First-principles data

Task: estimate the r2SCAN+rVV10 result for BaRh2Sb (R-3m).
Answer: volume-normalised absorption cross-section of a small spherical particle in water over 400–700 nm 18 μm²/μm³ and volume-normalised absorption cross-section of a small spherical particle in water over 700–1350 nm 5.3 μm²/μm³

Q: What does DFT-r2SCAN give for MgNi7P2 (I4/mmm)?
A: The volume-normalised absorption cross-section of a small spherical particle in water over 400–700 nm is 18 μm²/μm³ and the volume-normalised absorption cross-section of a small spherical particle in water over 700–1350 nm is 4.4 μm²/μm³.

Q: What does DFT-r2SCAN give for Y2Au4Ga3Al (P-4m2)?
A: The volume-normalised absorption cross-section of a small spherical particle in water over 400–700 nm is 21 μm²/μm³ and the volume-normalised absorption cross-section of a small spherical particle in water over 700–1350 nm is 6.2 μm²/μm³.

Q: What does DFT-r2SCAN give for MnPd3 (I4/mmm)?
A: The volume-normalised absorption cross-section of a small spherical particle in water over 400–700 nm is 14 μm²/μm³ and the volume-normalised absorption cross-section of a small spherical particle in water over 700–1350 nm is 4.9 μm²/μm³.

Q: What does DFT-r2SCAN give for La3Ir8Sn (R3m)?
A: The volume-normalised absorption cross-section of a small spherical particle in water over 400–700 nm is 13 μm²/μm³ and the volume-normalised absorption cross-section of a small spherical particle in water over 700–1350 nm is 2.7 μm²/μm³.

Q: What does DFT-r2SCAN give for TaCoSi (P21/m)?
A: The volume-normalised absorption cross-section of a small spherical particle in water over 400–700 nm is 12 μm²/μm³ and the volume-normalised absorption cross-section of a small spherical particle in water over 700–1350 nm is 3.2 μm²/μm³.

Q: What does DFT-r2SCAN give for ScRu2GaC (Cmcm)?
A: The volume-normalised absorption cross-section of a small spherical particle in water over 400–700 nm is 13 μm²/μm³ and the volume-normalised absorption cross-section of a small spherical particle in water over 700–1350 nm is 4.9 μm²/μm³.

Task: estimate the DFT-r2SCAN result for Y2Pd3Ga4 (Cmce).
Answer: volume-normalised absorption cross-section of a small spherical particle in water over 400–700 nm 23 μm²/μm³ and volume-normalised absorption cross-section of a small spherical particle in water over 700–1350 nm 4.5 μm²/μm³